Calculated properties

| formula | case | theory | result |
|---|---|---|---|
| aqueous [Zn(C3H4N2)2(OH)(H2O)2]⁺ | trigonal bipyramidal, singlet, ligand bound by 2 ring N, protonated at ring N ×2; ligand, in any protonation state: pyrazole | B3LYP-D4/C-PCM with no outer waters | O-H bond distance (most positive H) 0.971 Å; ZPE 542.4 kJ/mol; co-ordination number of the zinc centre 5 |
| water-solvated [Fe(NO3)(OH)(H2O)4] complex | octahedral, quintet, ligand bound by 1 O; ligand, in any protonation state: nitrate | B3LYP-D4/C-PCM with no outer waters | O-H bond distance (most positive H) 0.971 Å; ZPE 328.0 kJ/mol; co-ordination number of the iron centre 6 |